{"formula": "trigonal F6 Hg2 Nb1", "sg": "P3̄1m", "case": "neutral F-site vacancy, calculated in a cell of 27 atoms", "xc": "DFT-LDA", "N(E) within ~0.4 eV of EF [states/eV per atom]": 0.039}
{"formula": "monoclinic Al5 As2 Ga2 P5", "sg": "Cm", "case": "Cd atom occupying a Ga lattice site (next to 3 As and 1 P), doped with 16.7% cadmium", "xc": "HSE06 hybrid DFT", "calculated largest eigenvalue gap in the neighborhood of the Fermi level [eV]": 1.536, "calculated energy gap between occupied and unoccupied states [eV]": 0.000}
{"formula": "rhombohedral F3 O3 Rb3 W1", "sg": "R3", "case": "H atom occupying an O lattice site, 1 of 9 replaced", "xc": "HSE06 hybrid DFT", "remark": "doubtful: two programs disagree under PBEsol", "largest single-site spin moment (m_max) [μ_B]": 0.409}
{"formula": "Mg4Pt5Cu", "sg": "P4/mmm", "case": "(110) surface, 8.3 Å film", "xc": "GGA-PBEsol", "surface formation energy [J/m2]": 1.7}